Computed values

## BSn3Zr5 (space group P6_3/mcm)
PBEsol results
density of states within about 0.4 eV of the Fermi level: 0.615 states/eV per atom